| compound | functional | valence-band edge of Fe2O3 above that of K2S [eV] | conduction-band edge of Fe2O3 above that of K2S [eV] |
|---|---|---|---|
| rhombohedral Fe2O3(0001)/antifluorite K2S(111) heterojunction | r2SCAN+rVV10 with HSE06 band edges | 0.505 | 0.592 |